formula & symmetry & theory & remark & formation energy [eV/atom] \\
\hline
In$_2$GaSb$_3$ & Imm2 & r2SCAN+D3(BJ) & doubtful: it includes the strain energy of another functional's geometry & -0.20 \\
RbAgZnS$_2$ & C2/c & rVV10 & doubtful: it includes the strain energy of another functional's geometry & -0.79 \\
Sr6AgN & C2/m & HSE06 & - & -0.19 \\
Sn4Ge2Si3C3 & Cm & PBEsol & - & 0.64 \\
YHfRuAg & P4mm & vdW-DF2 & - & -0.44 \\
CdPb$_4$SSe$_4$ & I-4m2 & r2SCAN+rVV10 & - & -0.44 \\
CsH$_2$I & Pmmn & PBEsol & - & -0.84 \\
In$_2$Ga$_4$N$_3$Sb$_3$ & P3m1 & PBEsol & - & 0.13 \\